We ran r2SCAN+rVV10 on a free-standing (111) film of 3 cation layers cut from polar orthorhombic (Pca21) ZrO2 (polar axis c, with 1 × (F⁻ added on the positive face and O replaced by F on the negative face) per 46 Å² cell) (remark: not checked against measurements; the k-mesh can miss a band edge) and found that its electron affinity (from the bulk band edge, polarization's positive face) is 3.20 eV and its electron affinity (from the bulk band edge, polarization's negative face) is 2.88 eV.